Calculated properties

SnTe2 in R-3m, rhombohedral
functional: r²SCAN+rVV10
width of the hyperbolic region: 0.00 eV
average interband contribution to Im(ε) in the 800–2500 nm range: 32

IrPtZn2 in P4/mmm, tetragonal
functional: r2SCAN
width of the hyperbolic region: 0.00 eV
average interband contribution to Im(ε) in the 800–2500 nm range: 24

ScMg5Ag6 in Immm
functional: r2SCAN
width of the hyperbolic region: 0.00 eV
average interband contribution to Im(ε) in the 800–2500 nm range: 50

CaPdCuGa in R3m, rhombohedral
functional: r2SCAN
width of the hyperbolic region: 0.00 eV
average interband contribution to Im(ε) in the 800–2500 nm range: 9.3